First-principles data

## Ba0.5Pb0.5TiO3/SrTiO3 on SrTiO3(001)
a dielectric-dependent hybrid+SOC results
valence band lineup (Ba$_{0.5}$Pb$_{0.5}$TiO$_3$ measured from SrTiO$_3$): 0.791 eV
computed energy gap of Ba$_{0.5}$Pb$_{0.5}$TiO$_3$: 2.465 eV
computed energy gap of SrTiO$_3$: 3.447 eV

## ScAl$_3$/InGaAs$_2$ (001) contact
r2SCAN with HSE06 band edges results
remark: this method failed its lab check
n-SBH: -0.17 eV
p-SBH: 0.69 eV

## PbHfO$_3$/Sr$_{0.5}$Ca$_{0.5}$Zr$_{0.25}$Hf$_{0.75}$O$_3$ heterojunction, coherently strained to (001)-oriented PbSnO$_3$
a dielectric-dependent hybrid+SOC results
remark: this method failed a lab check: barrier for electrons
conduction band lineup (Sr$_{0.5}$Ca$_{0.5}$Zr$_{0.25}$Hf$_{0.75}$O$_3$ measured from PbHfO$_3$): 1.551 eV

## a-SiO$_2$/largely crystalline HfO$_2$ stack with a dipole layer of 75% Sc/25% Ga oxide
r²SCAN results
remark: a learned potential made the glass
shift in threshold voltage: -0.206 V
thickness increment Δt: 2.116 angstrom
per-cation energy referenced to the corresponding crystalline oxide: 0.262 eV

## TiNi$_3$/AlGaN$_2$ (0001) contact
r²SCAN results
interfacial energy σ: 1.76 J m-2

## WNi4 on diamond(001)
r2SCAN with HSE06 band edges results
remark: this method failed its lab check
n-SBH: 4.38 eV
p-SBH: 0.91 eV

## tetragonal InGaSb$_2$ (001) [zincblende (100)] on tetragonal PtS (110)
r2SCAN+rVV10 results
work of interfacial separation: 1.57 J m-2
shortest interfacial contact distance: 2.49 angstrom
interface dipole barrier: -1.33 eV

## Fm-3m GeTe(100) on I4mm Pb2ZrTiO6(110) [perovskite (100)]
r2SCAN+rVV10 results
work of interfacial separation: 0.84 J m-2
shortest interfacial contact distance: 1.98 angstrom
interface dipole barrier: 1.07 eV

## P21/c As2Se3(010) on P-3m1 SrMg2Bi2(0001)
r2SCAN+rVV10 results
work of interfacial separation: 0.58 J m-2
shortest interfacial contact distance: 2.67 angstrom
interface dipole barrier: 0.41 eV

## Ni$_3$B/GaAs (001) contact
r2SCAN with HSE06 band edges results
remark: this method failed its lab check
n-SBH: 0.55 eV
p-SBH: 0.67 eV

## monolayer PdSe$_2$ on a ZrN (100) electrode
r2SCAN+rVV10 results
remark: the sheet didn't stay whole
work of adhesion W$_{adh}$ for rigid separation: 3.110 J m-2
vertical distance between the monolayer and the surface: 2.699 angstrom
contact work function: 2.167 eV
ΔE$_{vac}$ on adding the sheet: 2.741 eV

## tetragonal Cr$_5$B$_3$ (001) on rhombohedral Bi (0001)
r2SCAN+rVV10 results
work of interfacial separation: 2.45 J m-2
shortest interfacial contact distance: 2.65 angstrom
work function difference (Cr$_5$B$_3$ minus Bi): 0.33 eV